First-principles data

| Formula | Case | Functional | Remark | Result |
|---|---|---|---|---|
| amorphous In-Ga-Zn oxide (In:Ga:Zn = 3:1:1) | O atom (bonded to 4 In; 3.13 Å from the defect) at an O vacancy (charge 0; the missing O was bonded to 2 In and 1 Ga; nearest metals In at 1.4 Å, Ga at 1.8 Å, In at 2.9 Å, In at 3.3 Å and Zn at 3.5 Å) | r²SCAN | such values missed their lab check; a learned potential made the glass; includes a lasting rearrangement of the glass | NQCC C_Q for ¹⁷O 2.39 MHz; η (EFG) 0.51 |
| amorphous indium gallium zinc oxide with an atomic ratio of In:Ga:Zn = 1:4:1 | O atom (bonded to 1 In, 2 Ga and 1 Zn at 1.84 to 2.24 Å), defect-free, quenched sample 4 | r²SCAN | such values missed their lab check; a learned potential made the glass | NQCC C_Q for ¹⁷O 3.04 MHz; η (EFG) 0.62 |
| amorphous indium gallium zinc oxide with an atomic ratio of In:Ga:Zn = 2:1:3 | O atom (bonded to 2 In, 1 Ga and 1 Zn; 3.42 Å from the defect) at an O vacancy (charge +2; the missing O was bonded to 3 In and 1 Zn; nearest metals Zn at 2.1 Å, In at 2.2 Å, In at 2.4 Å, In at 2.6 Å and In at 3.5 Å) | r²SCAN | such values missed their lab check; a learned potential made the glass; includes a lasting rearrangement of the glass | NQCC C_Q for ¹⁷O -2.38 MHz; η (EFG) 0.84 |
| amorphous In-Zn mixed oxide with a molar In-to-Zn ratio of 2:1 | O atom (bonded to 3 In; 3.84 Å from the defect) at interstitial H (charge -1; as a hydroxyl; nearest metals Zn at 2.4 Å, Zn at 2.5 Å, Zn at 2.5 Å, Zn at 2.6 Å and In at 3.0 Å) | LAK on r²SCAN geometries | such values missed their lab check; a learned potential made the glass; it may ionize in a larger cell; metals trap two of the electrons, and in HSE06 such forms are almost never as stable as charge +1 | NQCC C_Q for ¹⁷O 4.17 MHz |
| amorphous In-Ga-Zn oxide (In:Ga:Zn = 2:3:1) | O atom (bonded to 3 In and 1 Zn; to 2 In and 1 Zn without the defect; 3.21 Å from the defect) at an O vacancy (charge +2; the missing O was bonded to 2 In and 2 Zn; nearest metals In at 1.8 Å, Zn at 2.0 Å, Zn at 2.3 Å, In at 3.0 Å and Ga at 3.3 Å) | r²SCAN | such values missed their lab check; a learned potential made the glass | NQCC C_Q for ¹⁷O 1.65 MHz; η (EFG) 0.62 |
| amorphous In-Ga oxide (In:Ga = 1:2) | O atom (bonded to 2 In and 2 Ga; to 2 In and 1 Ga without the defect; 2.49 Å from the defect) at interstitial H (charge -1; as H on metal; nearest metals Ga at 1.7 Å, In at 1.9 Å, Ga at 3.0 Å, Ga at 3.3 Å and In at 3.3 Å) | r²SCAN | such values missed their lab check; a learned potential made the glass; usually not the lowest form at this charge | NQCC C_Q for ¹⁷O 4.64 MHz; η (EFG) 0.24 |
| amorphous Ga-Zn mixed oxide with a molar Ga-to-Zn ratio of 1:1 | O atom (bonded to 1 Ga and 2 Zn; 3.39 Å from the defect) at an O vacancy (charge 0; the missing O was bonded to 2 Ga and 1 Zn; nearest metals Ga at 1.5 Å, Ga at 1.7 Å, Ga at 3.5 Å, Ga at 3.6 Å and Zn at 3.6 Å) | LAK on r²SCAN geometries | such values missed their lab check; a learned potential made the glass; includes a lasting rearrangement of the glass | NQCC C_Q for ¹⁷O 4.19 MHz |
| amorphous indium gallium zinc oxide with an atomic ratio of In:Ga:Zn = 1:1:4 | O atom (bonded to 4 Zn at 1.90 to 2.27 Å), defect-free, quenched sample 5 | HSE06 on r²SCAN geometries | such values missed their lab check; a learned potential made the glass | NQCC C_Q for ¹⁷O -2.17 MHz |
| amorphous In-Ga-Zn oxide (In:Ga:Zn = 1:3:2) | O atom (bonded to 3 Ga; 1.78 Å from the defect) at an O vacancy (charge +2; the missing O was bonded to 3 Ga; nearest metals Ga at 1.9 Å, Ga at 2.1 Å, Ga at 2.4 Å, Ga at 3.3 Å and Ga at 3.3 Å) | r²SCAN | such values missed their lab check; a learned potential made the glass; includes a lasting rearrangement of the glass | NQCC C_Q for ¹⁷O 5.99 MHz; η (EFG) 0.03 |
| amorphous In-Ga oxide (In:Ga = 2:1) | O atom (bonded to 2 In and 1 Ga; 3.87 Å from the defect) at an O vacancy (charge +2; the missing O was bonded to 3 In and 1 Ga; nearest metals In at 2.3 Å, Ga at 2.4 Å, In at 2.5 Å, In at 3.2 Å and Ga at 3.5 Å) | LAK on r²SCAN geometries | such values missed their lab check; a learned potential made the glass | NQCC C_Q for ¹⁷O 4.54 MHz |
| amorphous Ga-Zn mixed oxide with a molar Ga-to-Zn ratio of 1:2 | O atom (bonded to 4 Zn; 3.34 Å from the defect) at interstitial H (charge +1; as a hydroxyl; nearest metals Zn at 2.3 Å, Zn at 2.4 Å, Ga at 2.6 Å, Zn at 2.7 Å and Zn at 3.1 Å) | HSE06 on r²SCAN geometries | such values missed their lab check; a learned potential made the glass; includes a lasting rearrangement of the glass; the sign means little, as η is near 1 | NQCC C_Q for ¹⁷O -1.72 MHz |
| amorphous In-Ga mixed oxide with a molar In-to-Ga ratio of 1:1 | O atom (bonded to 3 In and 1 Ga; 2.42 Å from the defect) at interstitial H (charge -1; as H on metal; nearest metals Ga at 1.6 Å, In at 2.0 Å, Ga at 2.7 Å, In at 2.7 Å and Ga at 3.3 Å) | r²SCAN | such values missed their lab check; a learned potential made the glass; usually not the lowest form at this charge | NQCC C_Q for ¹⁷O 1.47 MHz; η (EFG) 0.16 |
| amorphous Ga-Zn mixed oxide with a molar Ga-to-Zn ratio of 2:1 | O atom (bonded to 2 Ga and 1 Zn; 2.88 Å from the defect) at an O vacancy holding one H (charge -1; as H on metal; the missing O was bonded to 3 Ga; nearest metals Ga at 1.5 Å, Ga at 2.0 Å, Zn at 2.7 Å, Ga at 2.8 Å and Zn at 3.4 Å) | r²SCAN | such values missed their lab check; a learned potential made the glass; metals trap two of the electrons | NQCC C_Q for ¹⁷O 4.51 MHz; η (EFG) 0.52 |
| amorphous In-Zn mixed oxide with a molar In-to-Zn ratio of 1:5 | O atom (bonded to 4 Zn; 3.17 Å from the defect) at an O vacancy (charge 0; the missing O was bonded to 4 Zn; nearest metals Zn at 1.7 Å, Zn at 1.7 Å, Zn at 1.8 Å, Zn at 2.4 Å and Zn at 3.2 Å) | r²SCAN | such values missed their lab check; a learned potential made the glass | NQCC C_Q for ¹⁷O 2.66 MHz; η (EFG) 0.70 |
| amorphous Ga-Zn mixed oxide with a molar Ga-to-Zn ratio of 1:5 | O atom (neighbours Ga at 1.84 Å (which has 4 O), Ga at 1.88 Å (4 O), Ga at 1.97 Å (3 O); 3.52 Å from the defect) at an O vacancy (charge 0; the missing O was bonded to 1 Ga and 3 Zn; nearest metals Ga at 1.6 Å, Zn at 1.7 Å, Zn at 2.6 Å, Zn at 2.8 Å and Ga at 3.2 Å) | LAK on r²SCAN geometries | such values missed their lab check; a learned potential made the glass | NQCC C_Q for ¹⁷O 4.34 MHz; η (EFG) 0.32 |
| amorphous In-Zn mixed oxide with a molar In-to-Zn ratio of 1:2 | O atom (bonded to 2 In and 2 Zn; 3.74 Å from the defect) at interstitial H (charge +1; as a hydroxyl; nearest metals Zn at 2.5 Å, In at 2.6 Å, Zn at 2.6 Å, Zn at 2.6 Å and In at 3.0 Å) | LAK on r²SCAN geometries | such values missed their lab check; a learned potential made the glass; includes a lasting rearrangement of the glass | NQCC C_Q for ¹⁷O -2.80 MHz |
| amorphous indium gallium zinc oxide with an atomic ratio of In:Ga:Zn = 3:2:1 | O atom (bonded to 2 In and 1 Ga; 2.66 Å from the defect) at an O vacancy holding one H (charge -1; as H on metal; the missing O was bonded to 1 In, 2 Ga and 1 Zn; nearest metals Ga at 1.8 Å, In at 1.9 Å, Ga at 2.3 Å, Zn at 2.3 Å and Ga at 3.5 Å) | LAK on r²SCAN geometries | such values missed their lab check; a learned potential made the glass; metals trap two of the electrons, and in HSE06 such forms are almost never as stable as charge +1 | NQCC C_Q for ¹⁷O 4.96 MHz |
| amorphous In$_2$O$_3$ (a-In$_2$O$_3$) | O atom (bonded to 3 In; to 4 In without the defect; 2.84 Å from the defect) at an O vacancy with one H 3.8 Å away (charge -1; as H on metal; the missing O was bonded to 3 In; the metals nearest to the vacant site are In at 1.8 Å, In at 1.9 Å, In at 2.2 Å, In at 3.5 Å and In at 3.5 Å) | r²SCAN | such values missed their lab check; a learned potential made the glass; it may ionize in a larger cell; metals trap two of the electrons, and in HSE06 such forms are almost never as stable as charge +1 | NQCC C_Q for ¹⁷O 4.92 MHz; η (EFG) 0.64 |
| amorphous In-Ga oxide (In:Ga = 1:5) | O atom (bonded to 1 In and 2 Ga; 3.66 Å from the defect) at interstitial H (charge +1; as a hydroxyl; nearest metals Ga at 2.3 Å, Ga at 2.5 Å, Ga at 2.7 Å, In at 2.9 Å and In at 3.1 Å) | r²SCAN | such values missed their lab check; a learned potential made the glass | NQCC C_Q for ¹⁷O 5.11 MHz; η (EFG) 0.75 |
| amorphous In-Ga-Zn oxide (In:Ga:Zn = 1:2:1) | O atom (bonded to 2 In, 1 Ga and 1 Zn; 3.20 Å from the defect) at an O vacancy holding two H (charge +2; as one H on metal and a hydroxyl; the missing O was bonded to 1 In, 1 Ga and 1 Zn; nearest metals Zn at 1.9 Å, Ga at 2.1 Å, In at 2.9 Å, Ga at 3.3 Å and Ga at 3.3 Å) | LAK on r²SCAN geometries | such values missed their lab check; a learned potential made the glass | NQCC C_Q for ¹⁷O -3.43 MHz |
| amorphous In-Zn mixed oxide with a molar In-to-Zn ratio of 5:1 | O atom (bonded to 3 In and 1 Zn at 2.01 to 2.31 Å), defect-free, quenched sample 3 | r²SCAN | such values missed their lab check; a learned potential made the glass | NQCC C_Q for ¹⁷O -1.78 MHz; η (EFG) 0.68 |
| amorphous In-Ga mixed oxide with a molar In-to-Ga ratio of 3:1 | O atom (bonded to 3 In; 3.82 Å from the defect) at interstitial H (charge -1; as H on metal; nearest metals Ga at 1.7 Å, In at 2.0 Å, Ga at 2.6 Å, In at 3.6 Å and Ga at 3.7 Å) | HSE06 on r²SCAN geometries | such values missed their lab check; a learned potential made the glass; usually not the lowest form at this charge | NQCC C_Q for ¹⁷O 5.37 MHz |
| a-InGaZnO$_4$ (low density, 5.53 g/cc) | O atom (bonded to 3 Ga; 2.68 Å from the defect) at two interstitial H from a split H2 (charge 0; as one H on metal and a hydroxyl; the metals nearest to either H are Zn at 1.7 Å, Zn at 1.7 Å, Zn at 2.3 Å, Ga at 2.4 Å and Ga at 2.6 Å) | LAK on r²SCAN geometries | such values missed their lab check; a learned potential made the glass | NQCC C_Q for ¹⁷O 4.05 MHz |
| amorphous indium gallium zinc oxide with an atomic ratio of In:Ga:Zn = 1:1:2 | O atom (bonded to 2 In and 2 Zn at 1.97 to 2.15 Å), defect-free, quenched sample 8 | HSE06 on r²SCAN geometries | such values missed their lab check; a learned potential made the glass | NQCC C_Q for ¹⁷O -2.32 MHz |